Calculated properties

HSE06 on r2SCAN+rVV10 geometries predicts that a substrate-free HfO2 film 8 cation layers thick, cut parallel to the (110) plane of the monoclinic P21/c crystal (with 1 × (O added as a peroxide) on each face per 38 Å² cell) (remark: not checked against measurements; the k-mesh can miss a band edge) has an electron affinity (from the bulk band edge, mean of both faces) of 1.65 eV.

HSE06 on r2SCAN+rVV10 geometries predicts that a substrate-free ZrO2 film 3 cation layers thick, cut parallel to the (110) plane of the monoclinic P21/c crystal (bare) (remark: not checked against measurements; the k-mesh can miss a band edge) has an electron affinity (from the bulk band edge, face with the higher vacuum level) of 1.51 eV and an electron affinity (from the bulk band edge, face with the lower vacuum level) of 1.39 eV.

HSE06 on r2SCAN+rVV10 geometries gives a substrate-free Hf0.5Zr0.5O2 film 4 cation layers thick, cut parallel to the (001) plane of the monoclinic P21/c crystal (Hf and Zr in alternate planes, with 2 × (O replaced by 2 F) on each face per 27 Å² cell) (remark: not checked against measurements; the k-mesh can miss a band edge) an electron affinity (from the bulk band edge, face with the higher vacuum level) of 4.90 eV and an electron affinity (from the bulk band edge, face with the lower vacuum level) of 4.87 eV.